First-principles data

rhombohedral BiInTe₂ in R3̄m | LDA (VWN) | calculated energy band gap 0.00 eV